Simulation summary

| Compound | Symmetry | Case | Functional | out-of-plane strain normal to (0001) [%] |
|---|---|---|---|---|
| 1T-titanium(IV) selenide | P-3m1 | -0.75% equibiaxial strain in (0001) | PBE+D3(BJ) | 0.406 |
| scandium orthoaluminate | R3c | -1.5% equibiaxial strain in (0001) | DFT (PBEsol) | 1.230 |